Simulation summary

Task: estimate the HSE06 hybrid DFT result for a (110) film of Sc4RhGa3 (about 9 Å thick, with In for the outermost Ga).
Answer: workfunction 4.21 eV

Q: What does MS1 give for the (11-20) facet of trigonal Ni2HfAs2 (space group No. 164) (5.9 Å film)?
A: The workfunction is 4.52 eV.

Q: What does DFT (PBEsol) give for the (110) surface of Y4AgIn (space group P4/mmm) (10.0 Å film)?
A: The workfunction is 3.18 eV.

Q: What does BEEF-vdW give for the (110) facet of cubic ZnRhScMg (space group No. 216) (9.0 Å film)?
A: The workfunction is 3.67 eV.

Q: What does SOGGA give for the (11-20) facet of rhombohedral VTi2WC4 (space group No. 160) (7.5 Å film)?
A: The workfunction is 4.04 eV.

Q: What does optPBE-vdW give for a (001) surface slab of Zr8Sc (about 9 Å thick, with Hf for the outermost Sc)?
A: The workfunction is 4.11 eV.

Q: What does r²SCAN+SOC give for a neutral Cl vacancy in a sheet of AgBrCl (36-atom cell) (remark: doubtful)?
A: The workfunction is 6.69 eV.

Q: What does HISS give for the (11-20) facet of trigonal ZnPt2Ge2 (space group No. 164) (8.6 Å film)?
A: The workfunction is 4.59 eV.

Task: estimate the DFT (PBEsol) result for the (100) facet of orthorhombic Sc5AsSe4 (space group No. 71) (7.6 Å film).
Answer: workfunction 3.51 eV

Q: What does optPBE-vdW give for the (101) facet of tetragonal RuHf2 (space group No. 123) (12.3 Å film)?
A: The workfunction is 4.05 eV.

Q: What does DFT (PBEsol) give for the (11-20) facet of trigonal Zn4Au3Rh2 (space group No. 164) (8.6 Å film)?
A: The workfunction is 4.86 eV.

Task: estimate the HSE06 hybrid DFT result for a (010) surface slab of Ni5Si (about 11 Å thick, with Pt for the outermost Ni) (remark: doubtful).
Answer: workfunction 4.98 eV

Q: What does TASK give for the (010) facet of orthorhombic MoTa3 (space group No. 71) (9.2 Å film)?
A: The workfunction is 4.53 eV.

Q: What does HSE06 hybrid DFT give for the (001) facet of tetragonal Zr2N (space group No. 141) (11.9 Å film)?
A: The workfunction is 3.27 eV.

Q: What does optPBE-vdW give for the (10-10) facet of hexagonal Fe2Yb (space group No. 194) (4.3 Å film)?
A: The workfunction is 3.11 eV.

Task: estimate the DFT (PBEsol) result for the (001) facet of tetragonal Sn4Au5 (space group No. 87) (8.1 Å film).
Answer: workfunction 4.51 eV

Q: What does vdW-DF3-opt2 give for the (010) surface of SrAg2GaSn (space group Imm2) (6.7 Å film)?
A: The workfunction is 3.96 eV.

Q: What does HSE12s give for a (100) surface slab of IrLa3 (about 11 Å thick, with Y for the outermost La)?
A: The workfunction is 3.02 eV.

Q: What does r2SCAN meta-GGA give for the (001) facet of monoclinic Cu4Y3Si2 (space group No. 12) (15.3 Å film) (remark: doubtful: the cells may differ in a second way, such as a distortion that only some of them made, so their differences needn't come from the stated change)?
A: The workfunction is 3.04 eV.

Q: What does r²SCAN+SOC give for the (001) facet of orthorhombic In6Zr5Hf (space group No. 71) (19.8 Å film)?
A: The workfunction is 3.90 eV.

Task: estimate the DFT (PBEsol) result for the (100) facet of monoclinic Pt2CoRh6 (space group No. 12) (10.8 Å film).
Answer: workfunction 4.90 eV

Task: estimate the r²SCAN+rVV10 result for the (001) facet of orthorhombic Al2NiTi (space group No. 63) (15.6 Å film).
Answer: workfunction 4.11 eV

Task: estimate the r2SCAN meta-GGA result for the (110) facet of tetragonal Zn2NiSc3 (space group No. 123) (4.6 Å film).
Answer: workfunction 3.59 eV

Q: What does r²SCAN+D3(BJ)-ATM give for the (110) facet of cubic AlCuIrTi (space group No. 216) (4.3 Å film)?
A: The workfunction is 4.36 eV.